First-principles data

Within r²SCAN, rhombohedral Mg7ZnO8 (magnesium zinc oxide) (space group R-3m) is found to have a unit cell dimension a of 2.974 Å, a lattice constant c of 58.26 Å, a crystallographic density D_x of 4.057 g/cc and a mean NN distance of 2.099 Å.
Within MACE-MPA-0 (machine-learned potential), Mo3Ge (space group P63/mmc) is found to have a heat of formation of 0.1 eV per atom. As measured, Mo3Ge (Pm-3n) has a formation enthalpy of -21 kJ/mol.
Within MACE-MPA-0 (machine-learned potential), Co3NiAl2 (space group Cm) (-1.6% biaxial strain in the (100) plane) is found to have a strain energy per atom of 1.215 meV per atom and an avg. in-plane stress (+ = tension) of -1.174 GPa.
Within PBEsol, tetragonal Co-Al-Cu compound Co5AlCu (space group I4mm) (ε_biax = +1.6% in the (001) plane) is found to have a unit cell dimension a of 2.597 Å, a lattice constant c of 22.64 Å, a crystallographic density D_x of 8.374 g/cc, a mean NN distance of 2.417 Å, a minimum first-shell distance around Al of 2.440 Å and a d_max from Al to its first coordination shell of 2.597 Å.
monoclinic InGaAl2O6 (indium gallium aluminum oxide) (space group Cm) was studied in r2SCAN+D3(BJ), where its m_h* (harmonic average over directions) equals 1.102 m_e.
orthorhombic YHfNO2 (space group I2_12_12_1) was studied in r2SCAN+rVV10, where its average volume per atom equals 13 A^3/atom.
Within PBEsol+SOC, tetragonal Sr2RhCoN (strontium rhodium cobalt nitride) (space group P4/mmm) is found to have a density of states within about 0.2 eV of the Fermi energy of 0.931 states/eV per atom, a maximum atom-resolved spin moment of 1.641 μ_B and a largest single-atom μ_orb (magnitude) of 0.209 μ_B.
tetragonal Rb3NbO4 (rubidium niobium oxide) (space group I-42m) (biaxially strained by +4.5% in the (100) plane, cell otherwise fixed) was studied in GW (G0W0 from PBEsol), where its theoretical E_g^dir equals 4.835 eV.
Within r²SCAN, trigonal HfZrC2 (hafnium zirconium carbide) (space group P3m1) is found to have a crystallographic density D_x of 9.561 g/cc, a mean NN distance of 2.330 Å, a unit cell dimension a of 3.310 Å and a lattice constant c of 21.51 Å.
rhombohedral Mg-Ti-Ni compound MgTi3Ni4 (space group R-3m) was studied in AM05, where its density of states within about 0.2 eV of the Fermi energy equals 0.995 states/eV per atom.
monoclinic Mn-Fe-Pt-Ni compound MnFePt3Ni3 (space group C2/m) was studied in SevenNet-0 (machine-learned potential), where its heat of formation equals -0.2 eV per atom.
Within PBEsol, orthorhombic Ga5N3PAs (space group Imm2) is found to have an average volume per atom of 15 A^3/atom.
rhombohedral NiZnCl6 (nickel zinc chloride) (space group R-3) was studied in PBEsol, where its effective mass of electrons equals 1.11 m_e.
Within rev-vdW-DF2, orthorhombic GeTe (at a pressure of 1 GPa) is found to have a theoretical VBM–CBM gap of 0.3 eV. When GeTe (amorphous) at ambient pressure is measured, the optical gap is 0.52 eV (298 K, photon energy where absorption coefficient is 100 cm-1).
tetragonal Ag-Ni compound Ag5Ni4 (space group I4/mmm) was studied in PET-OMat-S (machine-learned potential), where its average volume per atom equals 15 A^3/atom.
tetragonal La-Zr-Pd compound LaZrPd6 (space group P4/mmm) (-0.75% axial strain in the [100] direction) was studied in PBEsol, where its average volume per atom equals 17 A^3/atom.